Q: What does HSEsol give for a 2D slab of kawazulite (Bi₂Te₂Se) (3 layers)?
A: The computed Eg^dir is 0.801 eV.
In the lab, bulk Bi2Te2Se (R-3m) shows a band gap of 0.3 eV.

Task: estimate the PBEsol result for substitutional Na on the Ca site in AuCa₂As (Immm, #71) (under -3% of biaxial strain in the (110) plane (on the ordered crystal's own axes), 25% Na).
Answer: length of lattice vector a 4.904 Å, unit-cell edge length b 5.072 Å, unit cell dimension c 6.936 Å, average distance from the dopant site to its 14 nearest neighbors 3.239 Å and volume change per atom -1.582 %

Q: What does PET-OMat-S (machine-learned potential) give for MoFeSi₂(001) surface (P2₁, #4) (4.7 Å film)?
A: The specific surface energy is 2.4 J m-2.

Q: What does PBE give for SiZrO4 (I-4m2) (under -3.6% of biaxial strain in the (001) plane (on the ordered crystal's own axes))?
A: The length of lattice vector a is 3.618 Å and the unit cell dimension c is 10.31 Å.

Q: What does r²SCAN give for Al₆NiRu(112̄0) surface (P6̄m2, #187) (6.3 Å film)?
A: The density of states within about 0.2 eV of the Fermi energy is 0.287 states/eV per atom.

Q: What does PBE0@PBE give for Cd₄TeSSe₂ (Pm, #6)?
A: The computed E_gap is 1.8 eV.

Q: What does r²SCAN give for substitutional Se on the Cl site in fluorite-type strontium chloride (Fm3̄m, #225) (6.25% Se)?
A: The net μ_spin per cell is 0.998 Bohr magnetons and the highest spin magnetic moment among all atomic sites is 0.453 Bohr magnetons.

Q: What does PBE+D3(BJ) give for substitutional Cl on the Se site in ZrSSe (P3m1, #156) (1 in 9)?
A: The length of lattice vector a is 3.667 Å, the unit cell dimension c is 5.916 Å, the average distance from the dopant site to its 3 nearest neighbors is 2.696 Å and the volume change per atom is -0.524 %.

Q: What does PBE+D3(BJ) give for a neutral Se-site vacancy (site 4 of 5) in Zn₄CdSe₅ (Cm, #8) (30-atom cell, from the pure elements) (remark: doubtful: it includes the strain energy of another functional's geometry)?
A: The defect formation energy is 3.4 eV.

Task: estimate the r²SCAN result for substitutional Li on the Cd site in CdB₄Sn (Pmmm, #47) (1 in 4).
Answer: length of lattice vector a 3.108 Å, unit-cell edge length b 4.166 Å, unit cell dimension c 5.359 Å, average distance from the dopant site to its 12 nearest neighbors 2.670 Å and volume change per atom -2.723 %

Q: What does PBE+D4 give for Al₃Ga₂ (C2/m, #12) (remark: doubtful)?
A: The density of states within about 0.4 eV of the Fermi energy is 0.361 states/eV per atom.

Task: estimate the PBEsol result for zirconia (Pnma, #62).
Answer: length of lattice vector a 7.647 Å, unit-cell edge length b 3.428 Å, unit cell dimension c 5.398 Å, crystallographic density Dx 5.784 g/cm3, average nearest-neighbor distance 2.090 Å and separation of the closest pair of atoms 2.061 Å
In the lab, ZrO2 (baddeleyite, P21/c) shows a density of 5.7 g/cm³ (specific gravity).

Q: What does PBEsol give for the (010) surface of Al4P3As (Cm) (3.9 Å film)?
A: The computed Eg^dir is 2.224 eV.

Q: What does PBE give for substitutional In on the Ge site in HfSn₂GeN₄ (Cm, #8) (1 in 4)?
A: The energy of substitution is 1.4 eV.

Q: What does PBEsol give for a neutral Zr-site vacancy in a sheet of Zr₂HfS₆ (27-atom cell)?
A: The separation of the outermost nuclei along the surface normal is 3.061 Å, the avg. 1NN radial relaxation around the defect (+ outward, − inward) is -0.327 Å and the largest displacement of a host atom is 1.943 Å.

Q: What does r2SCAN+rVV10 give for substitutional As on the Se site (site 3 of 3) in MoWSSe₃ (P3m1, #156) (under -2% of biaxial strain in the (0001) plane, 1 in 12) (remark: doubtful: it includes the strain energy of another functional's geometry)?
A: The energy of substitution is 1.7 eV.

Task: estimate the HSE06@PBE result for alpha-quartz silica(0001) surface (5.5 Å film).
Answer: E_vac − E_CBM 4.2 eV
As measured, SiO2 (amorphous) has an electron affinity of 0.9 eV (298 K).

Q: What does PBE+D3(BJ) give for a neutral W-on-Mo antisite (next to 6 S) in WMoS2Te2 (P3m1) (36-atom cell, from the pure elements)?
A: The defect formation energy is 0.2 eV.

Q: What does PET-OMat-S (machine-learned potential) give for Sn₂Ni₃Sb₂(001) surface (C2/m, #12) (10.4 Å film)?
A: The specific surface energy is 0.6 J m-2.

Q: What does PBEsol give for Si substituting for N (site 1 of 6) in GaAlN2 (P3m1) (5.56% Si) (remark: doubtful)?
A: The net μ_spin per cell is 0.119 Bohr magnetons and the highest spin magnetic moment among all atomic sites is 0.022 Bohr magnetons.

Q: What does PBE give for Fe₃Ge(111) surface (Pm3̄m, #221) (8.3 Å film)?
A: The density of states within about 0.2 eV of the Fermi energy is 0.655 states/eV per atom, the spin polarization P close to the Fermi level is -55.75 % and the highest spin magnetic moment among all atomic sites is 2.305 Bohr magnetons.

Q: What does SCC-DFTB (tight binding) give for a neutral Si interstitial in β-tin silicon (I4₁/amd, #141) (32-atom cell, from the pure elements)?
A: The defect formation energy is 2.7 eV.

Task: estimate the PBEsol result for Nb6PbSi (Pm-3).
Answer: GH 76.16 GPa, Young's modulus (Voigt–Reuss–Hill average) 200.6 GPa, largest normal-mode wavenumber at the simulation cell's Brillouin-zone center 263.6 1/cm, Voigt-Reuss-Hill Poisson ratio ν_VRH 0.317, speed of sound (longitudinal, polycrystalline) 5.492 km/s and transverse acoustic velocity vT in polycrystalline form 2.842 km/s

Task: estimate the EAM (force field) result for TaW2Mo (Cmm2).
Answer: GH 120.5 GPa, Young's modulus (Voigt–Reuss–Hill average) 314.5 GPa, Voigt-Reuss-Hill Poisson ratio ν_VRH 0.304, speed of sound (longitudinal, polycrystalline) 5.104 km/s, transverse acoustic velocity vT in polycrystalline form 2.706 km/s and ΘD (elastic) 355.4 K

Q: What does r2SCAN+rVV10 give for a 2D slab of MoCoS₂Se₂ (Cm, #8) (2 layers)?
A: The density of states within about 0.2 eV of the Fermi energy is 0.754 states/eV per atom.

Q: What does PET-OMAD-S (machine-learned potential) give for platinum digermanide(010) surface (Pnnm, #58) (6.2 Å film)?
A: The specific surface energy is 1.2 J m-2.

Q: What does PBEsol give for a neutral H interstitial in TiNi3-type Pd₃Th (P6₃/mmc, #194) (32-atom cell)?
A: The density of states within about 0.4 eV of the Fermi energy is 0.228 states/eV per atom.

Task: estimate the LDA result for substitutional Ga on the Si site (10-fold site) in NiCoSi₄ (R3̄m, #166) (1 in 16).
Answer: length of lattice vector a 3.763 Å, unit cell dimension c 18.44 Å, average distance from the dopant site to its 10 nearest neighbors 2.527 Å and volume change per atom 0.874 %

Task: estimate the MACE-MPA-0 (machine-learned potential) result for AlGa₄P₅ (R3m, #160) (remark: without LO-TO splitting).
Answer: highest optical phonon frequency at Γ 427 1/cm

Task: estimate the PBEsol result for the (10-10) surface of RuNiSi (P-62m) (17.3 Å film).
Answer: density of states within about 0.2 eV of the Fermi energy 1.051 states/eV per atom

Task: estimate the PET-OMAD-S+D3(BJ) (machine-learned potential) result for GaInSe₂ (R3m, #160).
Answer: single-crystal elastic constant C44 15.04 GPa and Voigt-Reuss-Hill Poisson ratio ν_VRH 0.264

Task: estimate the r²SCAN result for a 2D slab of Mg₂H₂O₃ (P3̄m1, #164) (1 layer).
Answer: computed Eg^dir 3.420 eV